{"compound": "FeTaNb2O6F6", "space_group": "R-3, No. 148", "method": "r²SCAN+U+rVV10", "volume per atom [Å3/atom]": 14}
{"compound": "Zr3TaW2TcNiC4", "space_group": "P4mm, No. 99", "method": "PBEsol", "G [GPa]": 146.5, "Young's modulus (Y) [GPa]": 372}